Computed values

clean W(110) vs. a-Si3N4 bearing 4.3 NH2/nm² and 4.3 NH/nm², initial uptake of Hf(NO3)4 after the inhibitor aniline (100 Pa; a layer with a one-molecule gap in each cell wherever it stays), 10 Pa precursor partial pressure / transition-state theory on rev-vdW-DF2//r2SCAN+rVV10 (no better than guessing on published processes) (remark: this method missed its lab check on sticking probabilities; first steps on ideal surfaces, not a film's selectivity; one patch of a glass that a learned potential made; the limits are for a further step that takes 1 s or no time; the slab has a lower form; this approach missed its lab check on selectivity; uptake on Si3N4 may be too high; uptake on W(110) may be too high) / lower limit of log10 of the uptake rate on W(110) over that on Si3N4 (150 °C) 0.0 / upper limit of log10 of the uptake rate on W(110) over that on Si3N4 (150 °C) 1.6